Calculated properties

Q: What does PET-MAD-S 1.6 (machine-learned potential) give for rhombohedral Sn6Cu3Au2Pd [R3]?
A: The Voigt–Reuss–Hill shear modulus is 25.29 GPa, the polycrystalline Young's modulus (Hill) is 69.02 GPa, the elastic constant C11 is 111.9 GPa, the elastic constant C12 is 84.02 GPa, the elastic constant C13 is 54.80 GPa and the elastic constant C33 is 154.0 GPa.

Q: What does PET-OMAD-S (machine-learned potential) give for tetragonal Mo10WTa [I4/mmm]?
A: The Voigt–Reuss–Hill shear modulus is 93.90 GPa, the polycrystalline Young's modulus (Hill) is 251.0 GPa, the highest Gamma-point phonon wavenumber of the calculated cell is 258.6 1/cm and the mixing energy relative to WMo5 and TaMo5 in the P4/mmm structure is -3.526 meV/atom.

Q: What does PET-OMAD-S+D3(BJ) (machine-learned potential) give for cubic perovskite barium tin oxide?
A: The Voigt–Reuss–Hill shear modulus is 100.7 GPa, the polycrystalline Young's modulus (Hill) is 249.3 GPa, the elastic constant C11 is 299.6 GPa, the elastic constant C12 is 87.57 GPa, the elastic constant C44 is 97.35 GPa and the Poisson's ratio from the Hill-averaged bulk and shear moduli is 0.237.
As measured, BaSnO3 (Pm-3m) has a shear modulus of 99.9 GPa (cubic, ceramic, 298 K, about 95% dense), a Young's modulus of 244 GPa (cubic, ceramic, 298 K, about 95% dense) and a Poisson's ratio of 0.22 (cubic, ceramic, 298 K, about 95% dense, derived from measured E and G).

Q: What does MACE-MPA-0 (machine-learned potential) give for trigonal Ni5Pt3Ge2Si2 [P3m1]?
A: The Voigt–Reuss–Hill shear modulus is 28.90 GPa, the polycrystalline Young's modulus (Hill) is 81.15 GPa, the elastic constant C11 is 238.4 GPa, the elastic constant C12 is 185.5 GPa, the elastic constant C13 is 117.1 GPa and the elastic constant C33 is 122.6 GPa.

Q: What does MACE-MPA-0 (machine-learned potential) give for CdMgZn2O4 [Amm2]?
A: The Voigt–Reuss–Hill shear modulus is 26.77 GPa, the polycrystalline Young's modulus (Hill) is 73.51 GPa, the highest Gamma-point phonon wavenumber of the calculated cell is 548.8 1/cm, the mixing energy relative to CdZn3O4 and CdMg3O4 in the Amm2 structure is -1.750 meV/atom, the Poisson's ratio from the Hill-averaged bulk and shear moduli is 0.373 and the polycrystalline longitudinal sound velocity is 5.197 km s⁻¹.

Task: estimate the SevenNet-l3i5 (machine-learned potential) result for monoclinic ordered In0.5Ga0.5AlO3 [Cm].
Answer: Voigt–Reuss–Hill shear modulus 64.09 GPa, polycrystalline Young's modulus (Hill) 168.4 GPa, highest Gamma-point phonon wavenumber of the calculated cell 721.3 1/cm, Poisson's ratio from the Hill-averaged bulk and shear moduli 0.314, polycrystalline longitudinal sound velocity 6.893 km s⁻¹ and S-wave velocity of the polycrystalline material 3.589 km s⁻¹

Task: estimate the MACE-MPA-0 (machine-learned potential) result for tetragonal TiZrHfSiO8 [I-4m2].
Answer: Voigt–Reuss–Hill shear modulus 70.07 GPa, polycrystalline Young's modulus (Hill) 188.2 GPa, elastic constant C11 345.3 GPa, elastic constant C12 77.31 GPa, elastic constant C13 138.7 GPa and elastic constant C33 418.4 GPa

Task: estimate the GGA-PBEsol result for monoclinic BiSbSTe2 [Pm].
Answer: Voigt–Reuss–Hill shear modulus 17.60 GPa, polycrystalline Young's modulus (Hill) 43.63 GPa, Poisson's ratio from the Hill-averaged bulk and shear moduli 0.239, polycrystalline longitudinal sound velocity 2.764 km s⁻¹ and S-wave velocity of the polycrystalline material 1.619 km s⁻¹

Q: What does PET-OMat-S (machine-learned potential) give for cubic Ge5C3 [P-43m]?
A: The Voigt–Reuss–Hill shear modulus is 88.87 GPa, the polycrystalline Young's modulus (Hill) is 215.6 GPa, the highest Gamma-point phonon wavenumber of the calculated cell is 592.8 1/cm, the mixing energy relative to C and Ge in the Fd-3m structure is 573.4 meV/atom, the Poisson's ratio from the Hill-averaged bulk and shear moduli is 0.213 and the Vickers hardness (empirical model) is 13.42 GPa.

Task: estimate the PET-OMAD-S (machine-learned potential) result for tetragonal AuZr4P [P4/mcc].
Answer: Voigt–Reuss–Hill shear modulus 32.00 GPa, polycrystalline Young's modulus (Hill) 87.97 GPa, elastic constant C11 154.7 GPa, elastic constant C12 114.7 GPa, elastic constant C13 98.24 GPa and elastic constant C33 132.2 GPa

Task: estimate the MACE-MPA-0+D3(BJ) (machine-learned potential) result for In3Al3Sb2P2As2 [Cm].
Answer: Voigt–Reuss–Hill shear modulus 26.46 GPa, polycrystalline Young's modulus (Hill) 70.11 GPa, highest Gamma-point phonon wavenumber of the calculated cell 424.9 1/cm, mixing energy relative to In3Al3P4As2 and In3Al3Sb4As2 in the Cm structure -2.557 meV/atom, Poisson's ratio from the Hill-averaged bulk and shear moduli 0.325 and Vickers hardness (empirical model) 3.995 GPa

Task: estimate the PET-MAD-S 1.6 (machine-learned potential) result for Cd3Mg5S5Se3 [Cm].
Answer: Voigt–Reuss–Hill shear modulus 17.78 GPa, polycrystalline Young's modulus (Hill) 48.12 GPa and highest Gamma-point phonon wavenumber of the calculated cell 368.6 1/cm

Q: What does GFN1-xTB (tight binding) give for orthorhombic ordered Ge0.7Sn0.3 [Imm2]?
A: The Voigt–Reuss–Hill shear modulus is 29.44 GPa, the polycrystalline Young's modulus (Hill) is 76.88 GPa, the highest Gamma-point phonon wavenumber of the calculated cell is 256.7 1/cm, the Poisson's ratio from the Hill-averaged bulk and shear moduli is 0.306, the Vickers hardness (empirical model) is 4.445 GPa and the polycrystalline longitudinal sound velocity is 4.396 km s⁻¹.

Q: What does MACE-MPA-0 (machine-learned potential) give for monoclinic ordered ZrGe0.5Si1.5N4 [Pm]?
A: The Voigt–Reuss–Hill shear modulus is 55.30 GPa, the polycrystalline Young's modulus (Hill) is 142.6 GPa, the highest Gamma-point phonon wavenumber of the calculated cell is 848.0 1/cm, the Poisson's ratio from the Hill-averaged bulk and shear moduli is 0.289, the polycrystalline longitudinal sound velocity is 6.599 km s⁻¹ and the S-wave velocity of the polycrystalline material is 3.592 km s⁻¹.

Q: What does GGA-PBEsol give for rhombohedral ordered Na0.5Li0.5NO3 [R-3]?
A: The Voigt–Reuss–Hill shear modulus is 19.82 GPa, the polycrystalline Young's modulus (Hill) is 50.25 GPa, the highest Gamma-point phonon wavenumber of the calculated cell is 1408 1/cm, the mixing energy relative to NaNO3 and LiNO3 in the R-3c structure is 1.148 meV/atom, the Poisson's ratio from the Hill-averaged bulk and shear moduli is 0.268 and the polycrystalline longitudinal sound velocity is 5.138 km s⁻¹.

Task: estimate the MEAM (force field) result for orthorhombic NiCo4Fe5 [Cmmm].
Answer: Voigt–Reuss–Hill shear modulus 70.86 GPa, polycrystalline Young's modulus (Hill) 190.9 GPa and Poisson's ratio from the Hill-averaged bulk and shear moduli 0.347